Simulation summary

r2SCAN gives cubic Au1 Mg2 Y1 (F-43m, No. 216) a unscreened plasma energy of free electrons of 3.42 eV, a lowest plasmon of 12.12 eV, a plasmonic quality −ε1/ε2 at 633 nm of 0.26, a sunlight absorbed by an opaque piece of 45 %, a daylight through a 10 nm film of 43 % and a mean interband ε2 from 800 to 2500 nm of 36.

r2SCAN predicts that tetragonal Cr2 Si2 Tm1 (I4/mmm, No. 139) has a unscreened plasma energy of free electrons of 3.11 eV, a least unscreened plasma energy over polarisations of 2.66 eV, a lowest plasmon of 17.78 eV, a sunlight absorbed by an opaque piece of 51 %, a daylight through a 10 nm film of 24 % and a width of hyperbolic range of 0.00 eV.

r²SCAN+rVV10 gives SrAlBi (Pnma) a unscreened plasma energy of free electrons of 1.54 eV, a least unscreened plasma energy over polarisations of 1.22 eV, a lowest plasmon of 12.17 eV, a sunlight absorbed by an opaque piece of 55 %, a daylight through a 10 nm film of 22 % and a width of hyperbolic range of 0.00 eV.

r2SCAN gives YAu4Ga (P2/m) a unscreened plasma energy of free electrons of 5.41 eV, a least unscreened plasma energy over polarisations of 4.85 eV, a lowest plasmon of 11.33 eV, a plasmonic quality −ε1/ε2 at 633 nm of 0.87, a sunlight absorbed by an opaque piece of 29 % and a daylight through a 10 nm film of 27 %.

r2SCAN predicts that orthorhombic P2 S1 Sc3 (Immm, No. 71) has a unscreened plasma energy of free electrons of 4.45 eV, a least unscreened plasma energy over polarisations of 4.33 eV, a lowest plasmon of 1.24 eV, a width of clear window above plasmon of 0.00 eV, a sunlight absorbed by an opaque piece of 59 % and a daylight through a 10 nm film of 46 %.

r2SCAN gives trigonal Cu2 Mg6 Rh1 (P-3m1, No. 164) a unscreened plasma energy of free electrons of 6.51 eV, a least unscreened plasma energy over polarisations of 6.16 eV, a lowest plasmon of 12.43 eV, a plasmonic quality −ε1/ε2 at 633 nm of 0.80, a sunlight absorbed by an opaque piece of 25 % and a daylight through a 10 nm film of 23 %.

r2SCAN predicts that SrAgGa (Pnma) has a unscreened plasma energy of free electrons of 3.35 eV, a least unscreened plasma energy over polarisations of 2.88 eV, a lowest plasmon of 3.31 eV, a width of clear window above plasmon of 0.00 eV, a plasmonic quality −ε1/ε2 at 633 nm of 0.07 and a sunlight absorbed by an opaque piece of 38 %.

r²SCAN+rVV10 predicts that rhombohedral Sb3 Sn4 (R-3m, No. 166) has a unscreened plasma energy of free electrons of 5.91 eV, a least unscreened plasma energy over polarisations of 4.51 eV, a lowest plasmon of 14.54 eV, a plasmonic quality −ε1/ε2 at 633 nm of 1.2, a sunlight absorbed by an opaque piece of 18 % and a daylight through a 10 nm film of 12 %.

r2SCAN predicts that cubic Ca3 Ga2 Pd6 (Im-3m, No. 229) has a unscreened plasma energy of free electrons of 3.92 eV, a lowest plasmon of 10.53 eV, a plasmonic quality −ε1/ε2 at 633 nm of 0.30, a sunlight absorbed by an opaque piece of 41 %, a daylight through a 10 nm film of 36 % and a mean interband ε2 from 800 to 2500 nm of 27.

r2SCAN gives orthorhombic Pt2 Rh1 Zn1 (Cmmm, No. 65) a unscreened plasma energy of free electrons of 7.18 eV, a least unscreened plasma energy over polarisations of 6.39 eV, a plasmonic quality −ε1/ε2 at 633 nm of 0.81, a sunlight absorbed by an opaque piece of 25 %, a daylight through a 10 nm film of 21 % and a width of hyperbolic range of 0.00 eV.

r2SCAN gives tetragonal Au7 Ga1 Sb2 Sn2 (I4/mmm, No. 139) a unscreened plasma energy of free electrons of 6.34 eV, a least unscreened plasma energy over polarisations of 3.58 eV, a lowest plasmon of 9.55 eV, a plasmonic quality −ε1/ε2 at 633 nm of 0.78, a sunlight absorbed by an opaque piece of 25 % and a daylight through a 10 nm film of 25 %.

r2SCAN predicts that DyS2 (P4/nmm) has a unscreened plasma energy of free electrons of 5.47 eV, a least unscreened plasma energy over polarisations of 0.19 eV, a lowest plasmon of 2.55 eV, a width of clear window above plasmon of 0.00 eV, a plasmonic quality −ε1/ε2 at 633 nm of 0.35 and a sunlight absorbed by an opaque piece of 45 %.

r2SCAN predicts that tetragonal Ge3 La2 Ni4 Zn1 (P-4m2, No. 115) has a unscreened plasma energy of free electrons of 3.83 eV, a least unscreened plasma energy over polarisations of 3.06 eV, a lowest plasmon of 14.63 eV, a plasmonic quality −ε1/ε2 at 633 nm of 0.27, a sunlight absorbed by an opaque piece of 42 % and a daylight through a 10 nm film of 33 %.

r2SCAN gives orthorhombic In3 La2 Zn1 (Fmmm, No. 69) a unscreened plasma energy of free electrons of 3.13 eV, a least unscreened plasma energy over polarisations of 3.05 eV, a lowest plasmon of 11.88 eV, a plasmonic quality −ε1/ε2 at 633 nm of 0.20, a sunlight absorbed by an opaque piece of 46 % and a daylight through a 10 nm film of 30 %.

r2SCAN predicts that Ba2ZnIn3 (Cm) has a unscreened plasma energy of free electrons of 2.93 eV, a least unscreened plasma energy over polarisations of 2.69 eV, a lowest plasmon of 10.25 eV, a sunlight absorbed by an opaque piece of 45 %, a daylight through a 10 nm film of 19 % and a width of hyperbolic range of 0.00 eV.

r²SCAN+rVV10 gives Sc4ZrSb5 (Immm) a unscreened plasma energy of free electrons of 3.01 eV, a least unscreened plasma energy over polarisations of 2.38 eV, a lowest plasmon of 15.91 eV, a sunlight absorbed by an opaque piece of 55 %, a daylight through a 10 nm film of 28 % and a width of hyperbolic range of 0.00 eV.

r2SCAN gives Ta4C3 (R3m) a unscreened plasma energy of free electrons of 2.09 eV, a least unscreened plasma energy over polarisations of 1.83 eV, a lowest plasmon of 23.54 eV, a sunlight absorbed by an opaque piece of 44 %, a daylight through a 10 nm film of 23 % and a width of hyperbolic range of 0.00 eV.

r2SCAN predicts that tetragonal Sb2 Si1 Ti1 Zr4 (I4/mcm, No. 140) has a unscreened plasma energy of free electrons of 2.43 eV, a least unscreened plasma energy over polarisations of 1.98 eV, a lowest plasmon of 17.67 eV, a sunlight absorbed by an opaque piece of 47 %, a daylight through a 10 nm film of 33 % and a width of hyperbolic range of 0.00 eV.

r2SCAN gives orthorhombic S1 Ta2 (Pbcm, No. 57) a unscreened plasma energy of free electrons of 1.61 eV, a least unscreened plasma energy over polarisations of 1.31 eV, a lowest plasmon of 22.52 eV, a sunlight absorbed by an opaque piece of 47 %, a daylight through a 10 nm film of 20 % and a width of hyperbolic range of 0.00 eV.

r2SCAN predicts that tetragonal Ca1 Ir1 Si2 Tc1 (I-4m2, No. 119) has a unscreened plasma energy of free electrons of 2.63 eV, a least unscreened plasma energy over polarisations of 1.41 eV, a lowest plasmon of 19.64 eV, a sunlight absorbed by an opaque piece of 50 %, a daylight through a 10 nm film of 31 % and a width of hyperbolic range of 0.00 eV.

r²SCAN+rVV10 gives monoclinic Ba4 Bi5 Pd2 (P2/m, No. 10) a unscreened plasma energy of free electrons of 2.76 eV, a least unscreened plasma energy over polarisations of 1.86 eV, a lowest plasmon of 10.04 eV, a sunlight absorbed by an opaque piece of 52 %, a daylight through a 10 nm film of 38 % and a width of hyperbolic range of 0.00 eV.

r2SCAN predicts that hexagonal Ni2 Sc1 Zn3 (P6/mmm, No. 191) has a unscreened plasma energy of free electrons of 5.74 eV, a least unscreened plasma energy over polarisations of 5.04 eV, a lowest plasmon of 5.48 eV, a plasmonic quality −ε1/ε2 at 633 nm of 0.17, a sunlight absorbed by an opaque piece of 37 % and a daylight through a 10 nm film of 31 %.

r2SCAN gives rhombohedral Ga15 In2 Zn2 (R-3m, No. 166) a unscreened plasma energy of free electrons of 5.94 eV, a least unscreened plasma energy over polarisations of 5.69 eV, a lowest plasmon of 13.01 eV, a plasmonic quality −ε1/ε2 at 633 nm of 1.3, a sunlight absorbed by an opaque piece of 16 % and a daylight through a 10 nm film of 10 %.

r2SCAN predicts that hexagonal Ge6 La1 Sr2 (P6/mmm, No. 191) has a unscreened plasma energy of free electrons of 4.50 eV, a least unscreened plasma energy over polarisations of 3.54 eV, a lowest plasmon of 13.32 eV, a plasmonic quality −ε1/ε2 at 633 nm of 0.29, a sunlight absorbed by an opaque piece of 40 % and a daylight through a 10 nm film of 25 %.